First-principles data

LDA run on Hg5S2Te3 (I-4m2), I atom occupying a S lattice site (I_S), 1 in 10 (remark: doubtful: it includes the strain energy of another functional's geometry) finished: ΔE_sub = 0.03 eV
AM05 run on intermetallic LaAuBi (P63/mmc), In atom occupying an Au lattice site (In_Au), 1 in 12 (remark: doubtful: it includes the strain energy of another functional's geometry) finished: ΔE_sub = 1.31 eV
OFR2 run on tetragonal zircon BiVO4 (I41/amd), Br substituting for O, 1 in 24 (remark: doubtful: it includes the strain energy of another functional's geometry) finished: ΔE_sub = 3.51 eV
r2SCAN+SOC run on Y2ScInN4 (yttrium scandium indium nitride) (C2/m), Cd atom occupying an In lattice site (Cd_In), 1 in 4 finished: ΔE_sub = 1.69 eV
PBEsol run on A-site-ordered perovskite Al4Mn3YO12, Pb atom occupying a Mn lattice site (Pb_Mn), 1 in 6 (remark: not the ground state) finished: ΔE_sub = 3.45 eV
PET-OMat-S (machine-learned potential) run on SiO2 (P-1), Mg atom occupying a Si lattice site (Mg_Si) (site 2 of 2), 1 in 12 finished: ΔE_sub = 6.33 eV
HSE06 run on B20 NiSi (P213), Ru atom occupying a Si lattice site (Ru_Si), 1 in 16 (remark: doubtful: it includes the strain energy of another functional's geometry) finished: ΔE_sub = -1.47 eV
r²SCAN run on ordered chalcopyrite SnZnP2, Nb atom occupying a Sn lattice site (Nb_Sn), 1 in 8 finished: ΔE_sub = 0.39 eV
PET-MAD-S 1.6 (machine-learned potential) run on intermetallic RuAl5 (I4/mcm), Pt atom occupying a Ru lattice site (Pt_Ru), 1 in 8 finished: ΔE_sub = -0.96 eV
SOGGA11 run on Sc5P4O (I4), vanadium atom occupying a Sc lattice site (13-fold site), 1 in 15 (remark: doubtful: it includes the strain energy of another functional's geometry) finished: ΔE_sub = 2.33 eV
SG4 run on Hf5Ge3 (hafnium germanide) (P63/mcm), Nb atom occupying a Hf lattice site (Nb_Hf) (8-fold site), 1 in 20 (remark: doubtful: it includes the strain energy of another functional's geometry) finished: ΔE_sub = 0.01 eV
r²SCAN run on B2 AlNi, Pt atom occupying an Al lattice site (Pt_Al), 1 in 16 finished: ΔE_sub = 0.69 eV
r²SCAN run on intermetallic MgPt8 (I4/mmm), Ni atom occupying a Pt lattice site (Ni_Pt) (next to 1 Mg and 11 Pt), 1 in 24 finished: ΔE_sub = 0.28 eV
PBEsol run on B4PAs2Sb (R3m), Ge substituting for B (next to 4 As), 1 in 16 finished: ΔE_sub = 1.96 eV
r2SCAN+rVV10 run on Cd3HgSe4 (cadmium mercury selenide) (Pmn21), Ga atom occupying a Hg lattice site (Ga_Hg), 1 in 4 (remark: doubtful: it includes the strain energy of another functional's geometry) finished: ΔE_sub = -0.11 eV
r2SCAN+D3(BJ) run on ScGeTaO6 (P42nm), Ti atom occupying a Sc lattice site (Ti_Sc), 1 in 4 finished: ΔE_sub = 1.58 eV
HSE06 run on Ba10Bi4O3 (barium bismuth oxide) (I4/mmm), Si atom occupying a Bi lattice site (Si_Bi) (9-fold site), 1 in 8 finished: ΔE_sub = 1.43 eV
r²SCAN run on CuAl2O4 (copper aluminum oxide) (I41/amd), Zn atom occupying a Cu lattice site (Zn_Cu), 1 in 4 (remark: doubtful: it includes the strain energy of another functional's geometry) finished: ΔE_sub = -2.75 eV
SevenNet-0 (machine-learned potential) run on L12 Pt3Mn (Pm-3m), Ta atom occupying a Mn lattice site (Ta_Mn), 1 in 8 finished: ΔE_sub = -1.67 eV
HSE06 run on intermetallic AuAg7 (Fm-3m), Pt atom occupying an Ag lattice site (Pt_Ag) (next to 12 Ag), 1 in 28 finished: ΔE_sub = -0.06 eV
r²SCAN run on CaMg4Rh (Pmma), Cd substituting for Mg (6-fold site), 1 in 16 finished: ΔE_sub = -0.09 eV
MS-B86bl run on intermetallic V3Al (P4/mmm), Ti atom occupying a vanadium lattice site (Ti_V) (9-fold site), 1 in 24 (remark: doubtful: it includes the strain energy of another functional's geometry) finished: ΔE_sub = -0.11 eV
WC run on CaIrAl4Si2 (calcium iridium aluminum silicide) (P4/mmm), Ta atom occupying a Ca lattice site (Ta_Ca), 1 in 4 (remark: doubtful: it includes the strain energy of another functional's geometry) finished: ΔE_sub = 4.03 eV
SevenNet-0 (machine-learned potential) run on BiMg2PO6 (Cmcm), S atom occupying an O lattice site (S_O) (4-fold site), 1 in 24 finished: ΔE_sub = 3.45 eV
SevenNet-l3i5 (machine-learned potential) run on YMnCrSi2 (yttrium manganese chromium silicide) (I-4m2), Ti atom occupying a Mn lattice site (Ti_Mn), 1 in 5 finished: ΔE_sub = -0.15 eV
LDA run on intermetallic Ti2Ru (I4/mmm), Ta atom occupying a Ti lattice site (Ta_Ti), 1 in 18 (remark: doubtful: it includes the strain energy of another functional's geometry) finished: ΔE_sub = 0.14 eV
HSE06 run on chalcopyrite ZnSiAs2, Ga atom occupying a Zn lattice site (Ga_Zn), 1 in 8 (remark: doubtful: it includes the strain energy of another functional's geometry) finished: ΔE_sub = 1.18 eV
r²SCAN run on Ca9Sn3O2 (calcium tin oxide) (P-3m1), In atom occupying a Sn lattice site (In_Sn) (site 2 of 2), 1 in 6 finished: ΔE_sub = 1.09 eV
r²SCAN run on Zr3TiN4 (zirconium titanium nitride) (P-1), P atom occupying a N lattice site (P_N) (next to 1 Ti and 5 Zr), 1 in 16 finished: ΔE_sub = 3.41 eV
WC run on intermetallic Ti2Co3Ni (R-3m), Hf atom occupying a Ti lattice site (Hf_Ti), 1 in 8 (remark: doubtful: it includes the strain energy of another functional's geometry) finished: ΔE_sub = 0.19 eV
r²SCAN run on stannite HgCu2SiTe4, Ni atom occupying a Cu lattice site (Ni_Cu), 1 in 10 finished: ΔE_sub = 0.64 eV
PBEsol run on MnAl (P4/mmm), In substituting for Al, 1 in 16 finished: ΔE_sub = 1.35 eV